Ca$_2$GeP$_2$(100) surface [Cmc2$_1$], 7.6 Å thin film
functional: r²SCAN
mean distance to the nearest neighbour: 2.568 Å
distance between the film's outermost nuclei: 6.753 Å
shortest distance between two atoms: 2.375 Å